Simulation summary

With r2SCAN ΔSCF, we obtain for an O atom (neighbours Zn at 1.90 Å (which has 4 O), Zn at 2.01 Å (4 O), In at 2.09 Å (5 O), In at 2.12 Å (6 O); 3.67 Å from the defect) at an O vacancy holding one H (charge +1; as H on metal; the missing O was bonded to 2 Ga and 2 Zn; nearest metals Zn at 1.7 Å, Ga at 1.7 Å, Ga at 2.3 Å, Zn at 2.6 Å and Zn at 3.6 Å) in amorphous InGaZnO4 (remark: not checked against measurements; a learned potential made the glass; without the cell's charged background, about 0.2 eV higher per unit of positive charge) an O 1s BE shift vs. mean O BE of the defect-free film of -0.22 eV.